Computed values

MgV2Se4 in C2/m; r2SCAN; bulk elastic modulus: 64 GPa
monoclinic Pt6Bi2As in C2/m, No. 12; r2SCAN; DOS at the Fermi level (SOC included): 0.68 per eV per atom
monoclinic AlSnBrCl4 in C2/m, No. 12; HSE06; theoretical minimum direct band gap: 4.28 eV; theoretical band gap including spin-orbit coupling: 4.17 eV; theoretical min. direct gap (incl. SOC): 4.22 eV
hexagonal YHf3 in P63/mmc, No. 194; r2SCAN; Im ε_inter at ħω = 0.5 eV: 49; Im ε_inter at ħω = 0.75 eV: 40; Im ε_inter at ħω = 1 eV: 39; Im ε_inter at ħω = 1.25 eV: 31; Im ε_inter at ħω = 1.5 eV: 27; Im ε_inter at ħω = 2 eV: 24
monoclinic Eu3(BO3)2 in C2/c, No. 15; r2SCAN; nearest-neighbour B–O distance: 1.38 Å; nearest-neighbour Eu–O distance: 2.44 Å
Y2AlSe in Cmcm; r2SCAN; optical absorption per unit volume of a small spherical particle in water between 400 and 700 nm: 26 μm²/μm³; optical absorption per unit volume of a small spherical particle in water between 700 and 1350 nm: 9.2 μm²/μm³
rhombohedral KTl2TbBr6 in R3, No. 146; r2SCAN+rVV10; n(Br 4p) per atom summed over filled states: 5.4; centre of gravity of the occupied Br 4p states with respect to the top of the valence band: -1.34 eV
monoclinic LaCoF5 in C2/c, No. 15; r2SCAN+U; hole effective mass mh* at 4° from [100]: 44 m_e
YAu7Ga5 in Imm2; r2SCAN; cell volume per atom: 17.9 Å³ per atom
monoclinic CaAg2IrF8 in P2/m, No. 10; r2SCAN; cell volume per atom: 13.9 Å³ per atom
Sr2RhHfO6 in Fm-3m; r2SCAN; cell volume per atom: 12.9 Å³ per atom
tetragonal ordered Hf0.75Ti0.25O2 in I-42m, No. 121; r2SCAN shifted to the HSE06 gap; ordinary index no at 589 nm (E ⊥ c): 2.22; real part of the refractive index for E ∥ c at 589 nm: 2.11
CsRbPaO4 in I4mm; r2SCAN; Vzz(Cs): -0.24 ×10²¹ V/m²; ηQ(Cs): 0.00; absolute value of the nuclear quadrupole coupling constant of cesium: 0.020 MHz; highest pure quadrupole resonance frequency of cesium: 0.004 MHz; Vzz(Rb): 0.37 ×10²¹ V/m²; ηQ(Rb): 0.00
orthorhombic AgN2Br in Amm2, No. 38; r2SCAN + spin-orbit coupling; spin splitting of the valence band: 3 meV; VB spin-splitting coefficient α: 0.13 eV Å; SOC-induced conduction-band spin splitting: 0.00 meV
Mg2CdZn2Te5 in I-4m2; HSE06; theoretical minimum direct band gap: 2.32 eV; theoretical band gap including spin-orbit coupling: 2.03 eV; theoretical min. direct gap (incl. SOC): 2.03 eV
Ti5NiPd4 in P4/mmm; r2SCAN; n(Ti 3d) per atom summed over filled states: 2.8; centroid of the occupied Ti 3d PDOS (EF = 0): -1.86 eV; n(Ni 3d) per atom summed over filled states: 8.8; centroid of the occupied Ni 3d PDOS (EF = 0): -2.55 eV; n(Pd 4d) per atom summed over filled states: 9.2; centroid of the occupied Pd 4d PDOS (EF = 0): -3.85 eV
monoclinic Hf(SeO3)2 (hafnium(IV) selenite) in P21/c, No. 14; r2SCAN + spin-orbit coupling; spin splitting of the valence band: 0.00 meV; VB spin-splitting coefficient α: 0.00 eV Å; SOC-induced conduction-band spin splitting: 0.00 meV; spin-splitting parameter α of the conduction band: 0.00 eV Å
tetragonal CH5B9Br5Cs in P4/nmm, No. 129; r2SCAN+rVV10; E_form: -0.45 eV/atom
K3Ta2AsS11 in Cc; r2SCAN; elastic stiffness C44: 10.0 GPa; elastic stiffness C55: 13.0 GPa; elastic stiffness C66: 11.1 GPa; elastic stiffness C15: -7.0 GPa; elastic stiffness C25: -1.1 GPa; elastic stiffness C35: -2.0 GPa
triclinic MgMnV(PO4)2F2 in P1, No. 1; HSE06; largest magnitude of the magnetisation integrated over one Mn-centred atomic sphere: 3.34 μB; largest magnitude of the magnetisation integrated over one V-centred atomic sphere: 1.46 μB
trigonal InGaTe in P3m1, No. 156; r2SCAN+rVV10; reflectance at 450 nm: 73 %; reflectance at 550 nm: 68 %; reflectance at 633 nm: 73 %; reflectance at 650 nm: 72 %
trigonal Cs3TlV2O8 in P-3m1, No. 164; HSE06; theoretical band gap Eg: 3.98 eV
orthorhombic Gd3Ir in Pnma, No. 62; r2SCAN; local magnetic moment on Ir: -0.14 μB
La4SBr5 in C2/m; r2SCAN+rVV10; real permittivity ε′ at 633 nm: -1.1; imaginary part of the dielectric constant at a wavelength of 633 nm: 5.8
monoclinic ordered Na0.5Li0.5YTe2 in P2/m, No. 10; r2SCAN+rVV10; energy above the convex hull: 7 meV atom⁻¹; cohesive energy: 4.23 eV/atom; D_calc: 5.00 g/cm³; formation energy per atom including spin-orbit coupling: -1.539 eV/atom
monoclinic Cs2CdNp3S8 in Cm, No. 8; r2SCAN+rVV10 shifted to the HSE06 gap; theoretical E_onset − Eg: 0.04 eV; photon energy hν at the 10 per micron onset of direct absorption: 2.85 eV; 589 nm absorption coefficient due to k-conserving transitions: 0.00 per μm; ideal PCE at 0.5 μm absorber thickness (direct transitions only): 14.4 %
trigonal Ag7Ga2 in P-31m, No. 162; r2SCAN; reflectance at 450 nm: 74 %; reflectance at 550 nm: 76 %; reflectance at 633 nm: 81 %; reflectance at 650 nm: 81 %
tetragonal SrPtCuGe2 in I-4m2, No. 119; r2SCAN; cell volume per atom: 19.3 Å³ per atom
Zn4AsNI2 in I-4; r2SCAN; Vzz(Zn): -15.9 ×10²¹ V/m²; ηQ(Zn): 0.32; absolute value of the nuclear quadrupole coupling constant of zinc: 46.8 MHz; highest pure quadrupole resonance frequency of zinc: 13.8 MHz; Vzz(As): 2.07 ×10²¹ V/m²; ηQ(As): 0.00
monoclinic Ca2NiSn2 in C2/m, No. 12; r2SCAN; average Bader volume per Ca atom: 15.1 Å^3; average Bader volume per Ni atom: 21.1 Å^3; average Bader volume per Sn atom: 35.9 Å^3
rhombohedral Hg2NiPoO6 in R-3, No. 148; r2SCAN+U; Vzz(O): 11.1 ×10²¹ V/m²; ηQ(O): 0.89; absolute value of the nuclear quadrupole coupling constant of oxygen: 6.85 MHz; highest pure quadrupole resonance frequency of oxygen: 1.85 MHz
tetragonal SrTe3O8 in P42/m, No. 84; r2SCAN; elastic stiffness C16: -8.0 GPa